Computed values

When a shorted capacitor of wurtzite AlN (0001) between Ru(0001) electrodes (8 cation planes thick, hcp Ru strained to fit the film, abrupt single-domain model, with 1/3 N removed for each outermost cation at its top interface, polarized toward the top interface, at the interface that the polarization points away from) is calculated with r²SCAN+rVV10 (remark: not checked against measurements), the number of contacts from film N to electrode Ru, normalized by interface area is 12.0 per nm², the minimum N(film)–Ru(electrode) interatomic distance d$_{min}$ is 2.21 Å, the avg. contact length, film N to electrode Ru is 2.22 Å, the number of contacts from film Al to electrode Ru, normalized by interface area is 16.0 per nm², the minimum Al(film)–Ru(electrode) interatomic distance d$_{min}$ is 2.80 Å and the avg. contact length, film Al to electrode Ru is 2.91 Å.
We ran r²SCAN+rVV10 on a shorted capacitor of wurtzite Al0.67Sc0.33N (0001) between Ti-ended TiN(111) electrodes (8 cation planes thick, ordered alloy with zigzag chains of the rarer cation, rock-salt TiN strained to fit the film, abrupt single-domain model, with Ru in place of the metal of the electrode's first plane at its top interface, polarized away from the top interface, at the interface that the polarization points away from) (remark: not checked against measurements; the electrode is strained by up to 5.6%; an electrode reconstructed) and found that its number of contacts from film N to electrode Ru, normalized by interface area is 10.9 per nm², its minimum N(film)–Ru(electrode) interatomic distance d$_{min}$ is 2.10 Å, its avg. contact length, film N to electrode Ru is 2.14 Å, its number of contacts from film Sc to electrode Ru, normalized by interface area is 18.1 per nm², its minimum Sc(film)–Ru(electrode) interatomic distance d$_{min}$ is 2.69 Å and its avg. contact length, film Sc to electrode Ru is 3.45 Å.